Within PBEsol + SOC + Landauer transport, the N-terminated rock-salt TaN(111)/fcc Cu(111) interface (listed from the bottom up, matched at 9:13 surface cells, strained by up to 1.2%, each crystal's close-packed rows turned from the last one's by 14°) (remark: the same calculation in r2SCAN missed its lab check on sharp joins of pure metals; an idealized interface; a form of nearly equal energy has another resistance; a layer is distorted or partly rebuilt) is found to have a specific resistance of 3.34 fΩ m², a mean reflection coefficient for electrons arriving from the top Cu layer of 78.1 % and an area-normalized Landauer conductance of 0.2438 ×10¹⁵ S/m². the Σ13 (510)[001] symmetric tilt grain boundary in fcc Au was studied in PBEsol + Landauer transport (remark: the same calculation in r2SCAN missed its lab check), where its specific resistance equals 0.181 fΩ m², its average electron reflection coefficient equals 13.8 % and its area-normalized Landauer conductance equals 0.7582 ×10¹⁵ S/m².